Relaxed structures from a DFT study of a Ga vacancy near the interface of SiO2 on GaN(1-100)

They can include metastable forms and reference structures, such as a clean host or a free molecule. Learned potentials proposed many of the starting structures, and made any amorphous part.

A periodic cell (Ga79H4N80O70Si35, charge +3), relaxed in r2SCAN:
268
Lattice="12.7344 0 0 0 10.3688 0 -0.7418 0.9081 25.2844" pbc="T T T"
N 10.916 4.66 0.122
Ga 10.926 2.708 0.472
N 4.58 4.86 0.646
Ga 10.945 7.962 0.588
Ga 1.419 8.06 0.576
N 10.866 9.894 0.619
N 1.483 10.041 0.593
Ga 1.424 2.784 0.678
N 7.755 4.624 0.668
N 1.407 4.744 0.657
Ga 7.743 8.04 0.667
Ga 4.608 2.903 0.796
Ga 4.564 8.085 0.786
N 4.638 10.034 0.821
Ga 7.756 2.71 0.927
N 7.713 10.002 0.887
Ga 12.408 5.47 1.13
Ga 9.442 5.405 1.25
Ga 12.536 0.218 1.466
N 12.51 2.188 1.548
N 12.554 7.352 1.55
Ga 2.97 5.514 1.579
Ga 6.208 5.462 1.606
N 9.362 7.295 1.593
Ga 9.367 0.199 1.696
Ga 3.002 0.295 1.677
N 2.998 2.249 1.689
N 9.445 2.165 1.695
N 2.93 7.445 1.678
N 6.178 7.396 1.681
Ga 6.166 0.289 1.818
N 6.138 2.232 1.827
N 11.595 4.497 2.838
N 10.355 4.493 2.888
Ga 12.459 2.672 3.422
N 2.966 4.817 3.438
Ga 12.527 7.951 3.405
N 12.558 9.949 3.357
Ga 9.477 2.691 3.53
Ga 2.977 2.846 3.502
N 6.188 4.812 3.478
Ga 9.393 7.917 3.451
Ga 2.971 8.074 3.486
Ga 6.162 8.05 3.499
N 9.356 9.911 3.505
N 2.984 10.017 3.504
Ga 6.178 2.849 3.601
N 6.167 9.987 3.608
Ga 1.36 0.245 4.375
N 1.347 2.245 4.377
N 7.831 2.239 4.439
Ga 4.567 5.466 4.41
N 1.383 7.406 4.43
N 4.558 7.405 4.424
N 7.771 7.392 4.431
N 10.977 7.512 4.414
Ga 10.982 10.474 4.414
Ga 7.799 0.231 4.452
Ga 4.558 0.273 4.471
N 10.989 2.066 4.479
N 4.558 2.232 4.463
Ga 1.656 5.563 4.579
Ga 7.492 5.558 4.616
Ga 1.368 2.822 6.247
N 4.572 4.817 6.245
N 1.379 9.999 6.223
Ga 7.788 2.82 6.298
Ga 10.951 2.83 6.27
Ga 4.567 2.854 6.291
N 1.383 4.787 6.253
N 7.767 4.783 6.286
Ga 4.56 8.04 6.284
Ga 10.968 7.975 6.262
Ga 1.372 8.058 6.302
Ga 7.783 8.051 6.307
N 10.963 9.944 6.273
N 4.558 9.985 6.281
N 7.771 9.989 6.279
N 10.946 4.739 6.39
N -0.196 2.189 7.185
N 2.964 2.208 7.157
N 6.174 2.21 7.172
N 9.363 2.19 7.208
Ga 6.147 5.447 7.233
Ga 9.382 5.439 7.2
Ga 12.512 5.445 7.185
Ga 2.993 5.452 7.218
N -0.178 7.386 7.237
N 2.966 7.399 7.215
N 6.162 7.392 7.179
N 9.367 7.38 7.188
Ga -0.198 10.605 7.195
Ga 2.965 10.622 7.187
Ga 6.16 10.621 7.185
Ga 9.378 10.606 7.193
Ga -0.222 2.841 9.017
Ga 2.967 2.837 8.998
Ga 6.176 2.839 9.023
N -0.202 4.795 9.031
N 2.967 4.796 9.01
N 6.168 4.794 9.03
N 9.348 4.788 9.042
Ga 6.151 8.028 9.042
Ga 9.378 8.021 9.031
N -0.193 9.968 9.025
N 2.963 9.979 9.011
N 6.152 9.974 8.999
N 9.358 9.974 9.016
Ga 9.348 2.839 9.056
Ga -0.173 8.019 9.102
Ga 2.965 8.036 9.095
N 1.378 2.179 9.883
N 4.57 2.188 9.882
Ga 4.564 5.449 9.931
N 7.765 7.364 9.886
Ga 4.562 10.601 9.931
Ga 7.746 10.628 9.909
Ga 10.948 10.613 9.946
N 7.745 2.213 9.972
N 10.938 2.202 9.962
Ga 7.767 5.416 9.982
Ga 10.937 5.415 9.988
Ga 1.382 5.466 9.951
N 4.559 7.397 10.001
N 10.959 7.367 9.976
Ga 1.387 10.589 9.967
N 1.414 7.406 10.107
Ga 4.556 2.847 11.693
Ga 1.366 2.87 11.67
N 1.362 4.825 11.747
N 4.558 4.801 11.715
Ga 7.774 8.035 11.684
N 7.725 9.979 11.699
Ga 7.714 2.834 11.848
Ga 10.936 2.849 11.812
N 7.777 4.774 11.819
N 10.913 4.794 11.824
Ga 10.958 8.001 11.81
N 1.392 9.931 11.8
N 4.538 9.954 11.753
N 10.948 9.951 11.751
Ga 4.579 8.017 11.885
Ga 1.415 8.004 12.063
N 2.948 2.215 12.538
N -0.168 2.145 12.631
N 6.247 7.331 12.642
Ga 9.327 10.584 12.635
N 6.084 2.139 12.734
N 9.335 2.147 12.668
Ga 2.984 5.412 12.696
Ga 6.147 5.378 12.698
N 9.32 7.416 12.673
Ga 6.15 10.549 12.702
Ga -0.215 10.552 12.728
Ga 2.972 10.627 12.706
Ga -0.217 5.369 12.792
Ga 9.339 5.438 12.826
N -0.239 7.321 12.928
N 3.096 7.365 13.125
H 9.366 2.431 13.651
Si 2.879 2.848 14.197
O 2.858 4.434 14.183
O 5.967 4.4 14.212
O 6.085 9.536 14.213
O 9.156 9.767 14.22
H 2.946 10.234 14.216
Si 0.024 2.748 14.276
O -0.174 4.334 14.281
Si 6.37 7.964 14.298
Si 9.218 8.172 14.292
O -0.21 9.614 14.289
Si 5.75 2.824 14.353
Si 12.158 8.074 14.544
O 9.451 4.953 14.561
O 1.497 2.257 14.792
O 4.262 2.332 14.834
Si 3.617 7.475 14.919
O 7.828 7.586 14.916
O 5.197 7.085 14.981
O 10.613 7.741 14.954
O 11.616 1.926 15.06
O 6.674 2.109 15.421
O 3.651 8.944 15.665
O 0.188 7.384 15.77
O 2.835 6.443 15.868
Si 9.336 4.686 16.147
O 7.885 4.096 16.509
Si 11.358 2.298 16.617
O 10.382 3.554 16.634
Si 7.272 2.652 16.823
O 8.26 1.433 17.11
O 9.564 5.931 17.138
O 0.043 2.721 17.247
Si 3.876 9.201 17.292
O 10.789 1.031 17.43
Si 0.087 7.606 17.392
Si 2.768 6.428 17.509
O 0.375 9.188 17.577
O 2.768 10.324 17.644
O 1.231 6.613 17.969
O 3.618 7.738 17.952
O 5.272 9.658 17.994
O 6.285 2.888 18.056
Si 9.357 1.041 18.187
O 3.409 5.12 18.198
O 11.445 7.305 18.154
Si 10.078 6.537 18.538
Si 1.413 10.017 18.484
Si 0.409 2.528 18.811
O 9.05 9.977 18.777
O 0.805 0.995 19.086
O 1.591 3.521 19.147
O 8.908 7.475 19.128
O 9.358 2.191 19.33
O 4.095 2.761 19.308
Si 3.082 4.008 19.345
Si 5.679 2.529 19.499
Si 5.617 9.833 19.602
O 11.892 2.935 19.725
O 1.808 9.027 19.675
O 10.382 5.506 19.772
Si 8.544 8.873 19.82
O 5.998 1.006 19.886
O 6.934 8.974 20.034
Si 10.554 2.378 20.407
O 4.309 9.487 20.518
O 6.284 3.441 20.706
O 3.179 4.595 20.843
Si 2.891 8.742 20.812
O 3.202 7.174 20.865
O 10.881 0.909 20.974
O 8.111 5.325 21.071
Si 9.712 5.062 21.174
O 5.453 5.887 21.233
O 9.422 9.063 21.196
O 10.037 3.497 21.453
Si 6.64 4.804 21.479
Si 3.848 5.876 21.509
O 12.068 8.966 21.754
Si 10.713 9.88 21.756
O 2.073 9.125 22.153
O 10.319 5.861 22.49
Si 0.586 9.27 22.767
O 6.685 4.682 23.12
O 3.463 5.809 23.106
O 0.316 10.857 23.116
O 10.535 10.352 23.298
O 2.645 0.909 23.836
O 8.221 11.034 23.803
Si 9.864 6.497 23.889
O 8.245 6.652 23.871
O 5.444 11.098 23.88
O 0.538 8.411 24.149
Si 9.765 1.006 24.227
Si 1.106 1.293 24.231
Si 6.892 5.859 24.181
O 5.621 6.829 24.161
O 10.142 2.561 24.286
O 10.447 7.916 24.328
O 0.792 2.856 24.362
Si 4.024 6.637 24.351
H 7.054 8.734 24.448
Si 6.882 1.192 24.515
Si 4.045 1.328 24.481
O 4.1 2.922 24.547
O 3.46 8.115 24.528
O 7.009 2.763 24.649
H 0.767 5.948 24.962

A periodic cell (Ga79H4N80O70Si35, charge +3), relaxed in r2SCAN:
268
Lattice="12.7344 0 0 0 10.3688 0 -0.7418 0.9081 25.2844" pbc="T T T"
N 10.906 4.707 0.304
Ga 10.944 8.012 0.535
Ga 1.452 8.103 0.543
Ga 10.918 2.742 0.552
Ga 7.697 8.078 0.611
N 10.862 9.943 0.625
N 1.471 10.08 0.6
Ga 1.419 2.809 0.696
N 7.727 4.63 0.696
N 1.413 4.768 0.655
N 4.574 4.878 0.661
Ga 4.602 2.923 0.811
Ga 4.559 8.1 0.79
N 4.632 10.051 0.822
N 7.714 10.033 0.891
Ga 7.744 2.724 0.965
Ga 12.465 5.523 1.177
Ga 9.364 5.437 1.319
Ga 12.527 0.263 1.477
N 9.341 7.348 1.506
N 12.56 7.413 1.489
N 12.506 2.233 1.596
Ga 2.972 5.527 1.603
Ga 6.187 5.471 1.64
Ga 9.365 0.235 1.708
Ga 3 0.317 1.685
N 9.439 2.199 1.745
N 2.99 2.267 1.694
N 6.178 7.413 1.675
N 2.921 7.464 1.677
Ga 6.156 0.302 1.827
N 6.124 2.24 1.843
N 12.158 4.931 3.33
Ga 9.279 7.94 3.341
Ga 12.615 7.978 3.312
Ga 12.442 2.827 3.428
N 9.728 4.921 3.372
N 12.509 9.937 3.375
Ga 9.464 2.84 3.533
Ga 2.961 2.881 3.508
N 2.911 4.847 3.451
N 6.223 4.839 3.5
Ga 6.153 8.042 3.508
Ga 2.961 8.07 3.498
N 9.393 9.885 3.517
N 2.965 10.023 3.505
Ga 6.171 2.879 3.612
N 10.958 5.576 3.624
N 6.17 9.988 3.61
N 10.951 6.843 3.914
Ga 7.799 0.246 4.448
Ga 10.974 0.21 4.403
Ga 1.346 0.271 4.373
N 7.838 2.245 4.428
N 1.315 2.262 4.365
Ga 1.339 5.498 4.408
Ga 4.555 5.468 4.409
Ga 7.79 5.49 4.45
N 1.342 7.414 4.409
N 4.548 7.411 4.414
N 7.785 7.397 4.406
Ga 4.55 0.284 4.464
N 4.545 2.243 4.454
N 10.974 2.2 4.497
Ga 1.356 2.843 6.234
N 1.285 4.803 6.197
N 4.564 4.818 6.233
N 7.851 4.796 6.23
N 1.361 9.996 6.21
N 10.96 9.964 6.24
Ga 7.784 2.837 6.283
Ga 4.557 2.86 6.285
Ga 10.943 2.909 6.335
Ga 1.372 8.044 6.267
Ga 4.554 8.034 6.273
Ga 7.772 8.033 6.268
N 4.552 9.984 6.268
N 7.78 9.981 6.267
Ga 10.966 8.112 6.583
N 2.946 2.211 7.136
Ga -0.179 0.268 7.199
Ga 9.349 0.264 7.196
N 6.176 2.21 7.151
N 9.364 2.21 7.212
N 12.521 2.214 7.187
Ga 9.473 5.349 7.194
Ga 2.942 5.446 7.157
Ga 6.186 5.439 7.168
Ga 12.419 5.362 7.194
N -0.192 7.336 7.213
N 9.376 7.326 7.157
N 2.948 7.395 7.186
N 6.17 7.387 7.152
Ga 2.959 10.622 7.178
Ga 6.154 10.618 7.174
Ga -0.219 2.827 9.047
Ga 2.96 2.831 8.986
Ga 6.17 2.834 9.008
N -0.223 4.781 9.027
N 2.95 4.79 8.961
N 6.179 4.788 8.979
N 9.363 4.774 9.03
Ga 6.142 8.017 9.022
N -0.202 9.95 8.997
N 2.957 9.969 8.988
N 6.151 9.964 8.978
N 9.36 9.954 8.993
Ga 9.344 2.826 9.085
Ga -0.154 8.007 9.146
Ga 2.963 8.026 9.076
Ga 9.359 8.002 9.064
N 1.379 2.164 9.877
N 4.567 2.179 9.859
Ga 1.382 5.445 9.94
Ga 4.561 5.433 9.886
N 7.756 7.346 9.869
Ga 4.554 10.588 9.927
Ga 7.733 10.614 9.904
Ga 10.949 10.596 9.95
N 7.738 2.198 9.963
N 10.935 2.182 9.97
Ga 7.762 5.394 9.962
Ga 10.933 5.396 10.013
N 4.555 7.383 9.973
N 10.957 7.354 9.969
Ga 1.391 10.571 9.972
N 1.419 7.388 10.093
Ga 4.552 2.831 11.679
Ga 1.382 2.855 11.673
N 1.362 4.816 11.732
N 4.56 4.789 11.674
Ga 7.769 8.02 11.678
N 4.532 9.943 11.73
N 10.949 9.937 11.745
N 7.725 9.963 11.685
Ga 7.708 2.819 11.847
Ga 10.943 2.832 11.832
N 7.782 4.76 11.798
N 10.909 4.778 11.835
Ga 10.962 7.99 11.822
N 1.386 9.916 11.777
Ga 4.572 8.011 11.871
Ga 1.426 8.003 12.079
N 2.956 2.207 12.534
N -0.158 2.132 12.633
N 6.245 7.315 12.617
Ga 9.324 10.568 12.629
N 6.084 2.122 12.72
N 9.332 2.131 12.667
Ga 2.988 5.398 12.677
Ga 6.142 5.364 12.67
N 9.318 7.401 12.662
Ga -0.2 10.536 12.728
Ga 6.132 10.531 12.689
Ga 2.967 10.601 12.746
Ga -0.207 5.354 12.79
Ga 9.332 5.421 12.835
N -0.238 7.306 12.924
N 3.098 7.351 13.121
H 9.352 2.408 13.652
Si 2.901 2.843 14.189
O 2.89 4.43 14.168
O 5.986 4.388 14.184
O 6.089 9.513 14.197
O 9.159 9.749 14.212
H 2.895 10.241 14.214
Si 0.04 2.742 14.279
Si 5.761 2.815 14.339
O -0.179 4.325 14.279
Si 6.367 7.941 14.278
Si 9.215 8.154 14.285
O -0.226 9.596 14.286
Si 12.155 8.056 14.545
O 9.427 4.966 14.581
O 1.514 2.271 14.797
O 4.281 2.327 14.833
O 5.206 7.043 14.949
Si 3.631 7.457 14.932
O 7.825 7.566 14.9
O 10.608 7.718 14.948
O 11.639 1.908 15.062
O 6.702 2.114 15.405
O 3.694 8.899 15.703
O 0.181 7.36 15.77
O 2.852 6.422 15.884
Si 9.33 4.679 16.166
O 7.88 4.095 16.544
Si 11.355 2.281 16.612
O 10.369 3.527 16.615
Si 7.259 2.648 16.826
O 8.228 1.418 17.141
O 9.582 5.897 17.191
O 0.027 2.714 17.265
Si 3.897 9.163 17.314
O 10.772 1.015 17.421
Si 0.099 7.584 17.393
Si 2.782 6.408 17.523
O 0.396 9.165 17.57
O 2.795 10.296 17.671
O 6.247 2.881 18.044
O 1.238 6.587 17.97
O 3.626 7.71 17.998
O 5.293 9.629 18.015
Si 9.351 1.046 18.197
O 3.417 5.096 18.213
O 11.462 7.294 18.172
Si 1.426 9.995 18.485
Si 10.097 6.534 18.575
Si 0.412 2.506 18.821
O 9.055 9.998 18.833
O 0.799 0.968 19.081
O 8.926 7.485 19.145
O 1.604 3.486 19.154
O 9.374 2.219 19.317
O 4.107 2.762 19.381
Si 3.083 3.999 19.368
Si 5.696 2.528 19.509
Si 5.632 9.832 19.614
O 1.804 9.008 19.687
O 11.912 2.924 19.759
O 10.408 5.543 19.849
O 6.028 1.005 19.89
Si 8.549 8.873 19.851
O 6.94 8.967 20.069
Si 10.554 2.384 20.411
O 4.314 9.51 20.528
O 6.334 3.444 20.705
Si 2.9 8.764 20.822
O 3.145 4.619 20.858
O 3.216 7.201 20.927
O 10.847 0.914 20.991
O 8.126 5.354 21.114
Si 9.721 5.061 21.229
O 5.449 5.871 21.241
O 9.416 9.054 21.24
O 10.03 3.489 21.47
Si 6.652 4.81 21.488
Si 3.845 5.878 21.529
O 12.063 8.995 21.768
Si 10.699 9.893 21.782
O 2.082 9.189 22.152
O 10.317 5.79 22.603
Si 0.593 9.314 22.756
O 6.695 4.697 23.133
O 3.474 5.8 23.132
O 0.308 10.896 23.121
O 10.531 10.385 23.329
O 2.634 0.953 23.848
O 8.225 11.093 23.805
O 5.445 11.141 23.888
Si 9.867 6.487 23.97
O 8.256 6.654 23.962
O 0.553 8.444 24.132
Si 9.766 1.07 24.235
Si 1.094 1.336 24.235
Si 6.885 5.86 24.208
O 5.626 6.843 24.175
O 10.139 2.627 24.333
O 10.484 7.908 24.326
O 0.764 2.894 24.373
Si 4.026 6.648 24.364
H 7.004 8.797 24.389
Si 6.882 1.238 24.522
Si 4.041 1.359 24.489
O 3.463 8.129 24.53
O 4.102 2.952 24.558
O 7.019 2.805 24.675
H 0.769 5.97 24.959

A periodic cell (Ga79H4N80O70Si35, charge +4, net moment 1 μB), relaxed in r2SCAN:
268
Lattice="12.7344 0 0 0 10.3688 0 -0.7418 0.9081 25.2844" pbc="T T T"
N 10.918 4.666 0.122
Ga 10.926 2.712 0.471
N 4.58 4.858 0.639
Ga 10.945 7.966 0.585
Ga 1.422 8.061 0.57
N 10.865 9.897 0.614
N 1.482 10.042 0.588
Ga 1.423 2.785 0.678
N 7.756 4.626 0.666
N 1.405 4.744 0.657
Ga 7.738 8.04 0.657
Ga 4.607 2.9 0.792
Ga 4.563 8.084 0.781
N 4.637 10.033 0.817
Ga 7.755 2.709 0.921
N 7.713 10.001 0.882
Ga 12.409 5.467 1.136
Ga 9.443 5.402 1.252
Ga 12.534 0.224 1.461
N 12.509 2.19 1.546
N 12.555 7.353 1.542
Ga 2.97 5.511 1.576
Ga 6.207 5.459 1.605
N 9.36 7.295 1.585
Ga 9.366 0.203 1.691
Ga 3.002 0.294 1.675
N 2.998 2.247 1.685
N 9.443 2.167 1.69
N 2.93 7.442 1.673
N 6.177 7.393 1.677
Ga 6.166 0.287 1.814
N 6.137 2.23 1.822
N 11.589 4.501 2.838
N 10.347 4.492 2.882
Ga 12.453 2.678 3.422
N 2.965 4.814 3.435
Ga 9.361 7.927 3.427
Ga 12.553 7.965 3.381
N 12.553 9.946 3.354
Ga 9.478 2.695 3.526
Ga 2.975 2.843 3.498
N 6.185 4.808 3.475
Ga 6.157 8.046 3.495
Ga 2.971 8.069 3.482
N 9.357 9.903 3.5
N 2.981 10.012 3.502
Ga 6.177 2.845 3.596
N 6.167 9.982 3.605
Ga 1.357 0.246 4.369
Ga 7.799 0.231 4.446
N 1.344 2.242 4.373
N 7.83 2.235 4.434
Ga 4.564 5.459 4.406
N 1.379 7.398 4.426
N 4.556 7.4 4.424
N 7.768 7.384 4.428
N 10.973 7.56 4.404
Ga 10.977 10.488 4.41
Ga 4.556 0.269 4.463
N 10.986 2.065 4.475
N 4.556 2.228 4.46
Ga 7.492 5.547 4.614
Ga 1.65 5.552 4.575
Ga 1.359 2.82 6.24
N 4.567 4.813 6.246
N 1.372 9.992 6.22
Ga 7.791 2.818 6.291
Ga 4.564 2.85 6.284
Ga 10.948 2.863 6.261
N 1.379 4.782 6.253
N 7.759 4.779 6.287
N 10.934 4.762 6.316
Ga 4.557 8.034 6.278
Ga 7.783 8.045 6.302
Ga 10.959 7.975 6.289
Ga 1.362 8.051 6.296
N 10.955 9.934 6.264
N 4.556 9.979 6.279
N 7.773 9.983 6.275
N -0.203 2.185 7.178
N 2.961 2.203 7.155
N 6.172 2.204 7.17
N 9.362 2.187 7.206
Ga 2.982 5.445 7.209
Ga 6.148 5.439 7.225
Ga 9.399 5.42 7.185
Ga 12.478 5.423 7.166
N -0.184 7.375 7.234
N 2.96 7.395 7.215
N 6.158 7.386 7.18
N 9.358 7.372 7.194
Ga 2.958 10.619 7.169
Ga 6.163 10.617 7.166
Ga 9.378 10.608 7.188
Ga 12.522 10.609 7.177
Ga -0.231 2.843 8.998
Ga 2.962 2.835 8.984
Ga 6.181 2.838 9.009
Ga 9.347 2.84 9.043
N -0.208 4.793 9.026
N 2.962 4.793 9.011
N 6.165 4.791 9.031
N 9.337 4.787 9.043
Ga 6.155 8.019 9.03
Ga 9.365 8.012 9.03
N -0.211 9.955 9.016
N 2.961 9.976 9.011
N 6.163 9.966 8.991
N 9.355 9.967 9.019
Ga -0.192 8.005 9.086
Ga 2.957 8.029 9.08
N 1.374 2.173 9.882
N 4.569 2.183 9.883
Ga 4.561 5.446 9.912
Ga 1.362 5.454 9.933
N 7.752 7.362 9.907
Ga 1.356 10.588 9.912
Ga 4.584 10.6 9.876
Ga 7.751 10.628 9.904
Ga 10.941 10.61 9.944
N 7.742 2.212 9.977
N 10.937 2.197 9.964
Ga 7.769 5.41 9.978
Ga 10.929 5.403 9.977
N 4.553 7.397 10.002
N 10.948 7.361 9.982
N 1.404 7.402 10.102
Ga 1.339 2.886 11.649
Ga 4.589 2.874 11.672
N 1.351 4.829 11.744
N 4.56 4.813 11.71
Ga 7.76 8.03 11.697
N 7.716 9.978 11.703
Ga 7.724 2.845 11.837
Ga 10.931 2.849 11.801
N 7.769 4.784 11.835
N 10.906 4.792 11.829
Ga 10.937 7.993 11.805
N 1.388 9.915 11.809
N 4.561 9.946 11.753
N 10.953 9.944 11.764
Ga 4.585 7.995 11.864
Ga 1.378 7.971 12.02
Ga 2.976 10.721 12.35
N 2.954 2.223 12.532
N -0.165 2.139 12.632
Ga 9.324 10.59 12.628
N 9.335 2.149 12.668
N 6.086 2.163 12.739
Ga 2.967 5.367 12.665
Ga 6.15 5.378 12.711
N 6.221 7.343 12.695
N 9.305 7.423 12.694
Ga -0.23 10.554 12.743
Ga 6.175 10.583 12.709
Ga -0.233 5.353 12.796
Ga 9.339 5.44 12.828
N -0.25 7.313 12.93
N 3.081 7.348 13.109
H 9.363 2.43 13.652
Si 2.89 2.832 14.206
O 2.881 4.414 14.181
O 5.89 4.422 14.235
O 6.041 9.596 14.234
O 9.14 9.791 14.222
Si 0.036 2.732 14.275
O -0.13 4.319 14.29
Si 6.355 8.029 14.324
Si 9.21 8.196 14.302
O -0.091 9.596 14.3
Si 5.741 2.834 14.359
Si 12.17 8.074 14.54
O 9.475 4.987 14.571
O 1.516 2.202 14.779
O 4.261 2.27 14.826
Si 3.556 7.408 14.831
O 7.807 7.637 14.94
O 10.621 7.799 14.96
O 11.637 1.9 15.061
O 5.139 7.265 15.091
O 6.68 2.142 15.425
H 2.603 9.513 15.543
O 3.445 9.02 15.589
O 2.793 6.442 15.838
O 0.191 7.378 15.774
Si 9.367 4.696 16.151
O 7.91 4.119 16.511
Si 11.367 2.284 16.615
O 10.405 3.549 16.619
Si 7.29 2.679 16.824
O 8.269 1.451 17.105
O 9.614 5.936 17.143
O 0.06 2.692 17.243
O 10.793 1.021 17.432
Si 0.09 7.61 17.395
Si 3.904 9.216 17.396
Si 2.774 6.402 17.486
O 0.399 9.198 17.554
O 2.758 10.32 17.594
O 3.685 7.709 17.858
O 1.261 6.643 17.972
O 5.299 9.687 18.012
O 6.296 2.912 18.053
Si 9.358 1.053 18.19
O 3.425 5.105 18.162
O 11.466 7.324 18.178
Si 1.406 10.022 18.496
Si 10.097 6.542 18.552
Si 0.419 2.534 18.813
O 9.03 9.994 18.782
O 0.832 1 19.103
O 1.613 3.521 19.12
O 8.92 7.485 19.117
O 9.372 2.212 19.321
O 4.118 2.762 19.31
Si 3.102 4.006 19.337
Si 5.709 2.553 19.502
O 1.88 9.013 19.63
Si 5.66 9.859 19.646
O 11.907 2.942 19.723
O 10.406 5.518 19.783
Si 8.563 8.875 19.827
O 6.044 1.028 19.884
O 6.949 8.968 20.051
Si 10.564 2.387 20.407
O 4.323 9.524 20.511
O 6.309 3.455 20.708
O 3.189 4.625 20.816
Si 2.917 8.756 20.826
O 3.254 7.197 20.852
O 10.886 0.909 20.951
O 8.132 5.338 21.065
Si 9.731 5.071 21.187
O 5.474 5.891 21.228
O 9.439 9.063 21.194
O 10.053 3.504 21.453
Si 6.666 4.817 21.486
Si 3.873 5.886 21.509
O 12.08 8.978 21.74
Si 10.724 9.89 21.756
O 2.07 9.145 22.13
O 10.335 5.87 22.496
Si 0.586 9.283 22.767
O 6.706 4.686 23.119
O 3.467 5.817 23.094
O 0.32 10.868 23.108
O 10.541 10.37 23.289
O 2.645 0.906 23.831
O 8.222 11.034 23.797
Si 9.87 6.506 23.895
O 8.251 6.66 23.867
O 5.443 11.096 23.873
O 5.623 6.825 24.15
O 0.549 8.417 24.139
Si 9.763 1.013 24.225
Si 1.109 1.299 24.231
Si 6.9 5.865 24.185
O 10.138 2.568 24.281
Si 4.027 6.637 24.35
O 10.451 7.929 24.321
O 0.796 2.861 24.359
H 7.05 8.733 24.44
Si 6.881 1.191 24.511
Si 4.046 1.327 24.478
O 4.098 2.921 24.54
O 3.463 8.116 24.518
O 7.004 2.763 24.643
H 0.762 5.947 24.961
